Crystal	Space group	Functional	Result
monoclinic Al2GaLi3S6	C2	PBE+D3(BJ)	harmonic mean of the directional hole effective masses 0.568 m_0; Hill shear modulus 20.77 GPa; Hill-averaged Young's modulus 50.23 GPa; max. Γ phonon freq. (computed cell) 546.6 1/cm; enthalpy of mixing ΔH_mix from the P-4m2 end members LiAlS2 and LiGaS2 1.257 meV atom⁻¹
monoclinic GeP	C2/m	DFT-LDA	harmonic mean of the directional hole effective masses 0.168 m_0